First-principles data

Formula	Symmetry	System	Functional	Mean distance to the nearest neighbour [Å]	Distance between the film's outermost nuclei [Å]	Shortest distance between two atoms [Å]
MgCdZnS3	Imm2	(100) surface, 7.9 Å film	HSE06	2.373	6.345	2.296